Computed values

crystal & case & functional & remark & shortest interatomic distance from Co [Å] \\
\hline
Co atom inserted into amorphous Si4O5N2 & for q = -1, averaged over cells with only the lowest-energy site of each counted & r²SCAN & this method missed its lab check; a learned potential made the glass & 2.00 \\
an extra Co atom in amorphous GeO2 & charge +2, mean over cells' lowest sites & r²SCAN & this method missed its lab check; a learned potential made the glass & 1.97 \\
Co atom inserted into amorphous ZrO2 & for q = +2, averaged over cells with only the lowest-energy site of each counted & r²SCAN & this method missed its lab check; a learned potential made the glass & 1.95 \\